Computed values

| formula | space group | theory | result |
|---|---|---|---|
| RbCo(SO4)2 | #12 | r²SCAN+U | E_form -1.65 eV/atom |
| Sr5Si2N6 | C2/c | r2SCAN | pressure coefficient of the band gap dE_g/dP 43.7 meV/GPa; computed band gap volume deformation potential -3.83 eV; computed derivative of the smallest direct gap with respect to ln V -4.51 eV; modulus of hydrostatic compression 87.6 GPa |